Computed values

[optB88-vdW//rev-vdW-DF2] decomposition of surface-bound BH₂Br to surface-bound BHBr and hydrogen adatom on Mo(111) (remark: the same calculation in rev-vdW-DF2 missed its lab check; only an estimate, as no saddle converged; a reactant or product has no intact minimum): apparent activation energy relative to the gas-phase reactant = -2.30 eV
[RPBE//rev-vdW-DF2] decomposition of surface-bound CH₃CH(CH₃)CH₂CH(CH₃)CH₃ to surface-bound CH₃CH(CH₃)CH₂C(CH₃)CH₃ and hydrogen adatom on Ru(10-11): apparent activation energy relative to the gas-phase reactant = 1.51 eV